When the reaction Ru(EtCp)(dmpd)* → Ru(dmpd)* + (EtCp)* on Ru(0001) precovered with 1.3 (EtCp) per nm² (1.59 nm² cell, dmpd: 2,4-dimethylpentadienyl) is calculated with rev-vdW-DF2 (remark: this method missed its lab check on clean surfaces' barriers; DFT didn't follow the whole path; the saddle is mainly another motion than the bond's breaking; the clean surface's value is doubtful), the transition-state destabilisation relative to the clean surface, both energies referenced to the gas (positive = less stable) is 0.54 eV.

We ran r2SCAN + Boltzmann transport (3- and 4-phonon and isotope scattering) on AsIn (remark: the host's gap nearly or wholly closes in this functional; only informally compared with measurements) and found that its lattice thermal conductivity κL at 200 K is 41.0 W/m-K, its lattice thermal conductivity κL at 300 K is 24.2 W/m-K, its lattice thermal conductivity κL at 400 K is 16.7 W/m-K and its lattice thermal conductivity κL at 600 K is 9.86 W/m-K. Experimentally, it has a thermal conductivity of 0.27 W/(cm K) (zincblende).

We ran harmonic transition-state theory on r2SCAN+rVV10//rev-vdW-DF2 on the dissociation of Al(N(CH3)2)2(acac)* into Al(N(CH3)2)(acac)* and N(CH3)2* on Al/Rh-terminated RhAl(110) (acac: acetylacetonate) (remark: the same calculation in rev-vdW-DF2 missed its lab check on barriers) and found that its log10 k_fwd (s⁻¹) at 200 °C is 8.4, its log10 k_fwd (s⁻¹) at 300 °C is 9.5, its log10 k_fwd (s⁻¹) at 400 °C is 10.2, its log10 of the backward rate constant in site⁻¹ s⁻¹ at 300 °C and unit coverages is 4.7 and its reactive sticking coefficient at 300 °C (log10) is 0.0.

We ran PBEsol + a Boltzmann size-effect model on NbRh in Pmma ((001) top surface, current along [010], single crystal with fully diffuse surfaces) (remark: not checked against measurements; its bulk resistivity comes from a calculation that missed its lab check; the lattice has imaginary phonons at 295 K in one or more functionals) and found that its resistivity at 295 K for a film thickness of 5 nm is 37.0 μΩ-cm, its resistivity at 295 K for a film thickness of 10 nm is 34.3 μΩ-cm and its resistivity at 295 K for a film thickness of 20 nm is 32.7 μΩ-cm.

When N replacing As (N(As)) in zincblende AsB (-1 charge state, spin 1/2, N relaxed off-center) is calculated with r²SCAN, the N off-centering distance d_off is 0.50 angstrom.

We ran rev-vdW-DF2 on the surface reaction HCOOH_ads → HCO_ads + OH_ads over W(110) (remark: this method missed its lab check) and found that its activation energy from the adsorbed reactant is 0.24 eV and its transition-state level on the energy profile, with the gas-phase reactant as zero is -1.57 eV.

When Zn/TiN(111) (Ti-terminated, clean), single adatom is calculated with rev-vdW-DF2, the nearest-neighbour distance to Ti at the preferred adsorption site is 2.66 angstrom, the height above the topmost atom of the clean surface at the most stable adsorption site is 1.99 angstrom, the Bader charge in the ground-state adsorption site is -0.47 e and the absolute value of the Hirshfeld-projected spin moment on the adatom, most stable site is 0.01 μB.

We ran HSE06-D3(BJ) on the band of the antisymmetric N-H stretch of NH2 bonded to Si (4 modes per cell) at the reacting site after the step N-H* + HfCl4 → N-HfCl3* + HCl on α-cristobalite SiO2(101) with 4.9 NH2 per nm² (1.6 nm² cell) (remark: one of several forms of this termination; the product may have lower forms) and found that its ⟨d⟩ of the stretching bonds is 1.011 angstrom.